Crystal; Space group; Functional; Shear modulus (Hill average) [GPa]; Young's modulus (Hill average) [GPa]; Elastic constant C11 [GPa]; Elastic constant C12 [GPa]; Elastic constant C13 [GPa]; Elastic constant C33 [GPa]
Ca2SrO3; P-3m1; rigid-ion Morse (force field); 56.26; 142.8; 172.4; 58.18; 76.84; 157.6